With r2SCAN + spin-orbit coupling, we obtain for n-type carriers in keatite (silicon dioxide) in P43212, No. 96 a Seebeck coefficient at 900 K (doping 1e+18 per cm³) of -554 μV/K, a Seebeck coefficient at 900 K (doping 1e+19 per cm³) of -357 μV/K and a Seebeck coefficient at 900 K (doping 1e+20 per cm³) of -173 μV/K.
With r2SCAN + spin-orbit coupling, we obtain for n-type carriers in magnesium tetraboride in Pnma, No. 62 (remark: The undoped crystal's own electrons and holes change the coefficient by 10 μV/K or more up to 10¹⁹ per cm³ at 600 K and up to 10¹⁹ at 900 K, and the second set's often at heavier doping and lower temperature too. Those values, of which some even have their sign reversed, hang on the gap, and on giving electrons and holes the same relaxation time. r2SCAN usually makes a gap too narrow. HSE06 gives these bands a gap of 0.67 eV) a Seebeck coefficient at 900 K (doping 1e+18 per cm³) of 1 μV/K, a Seebeck coefficient at 900 K (doping 1e+19 per cm³) of -237 μV/K, a Seebeck coefficient at 900 K (doping 1e+20 per cm³) of -295 μV/K and a Seebeck coefficient at 900 K (doping 1e+21 per cm³) of -117 μV/K.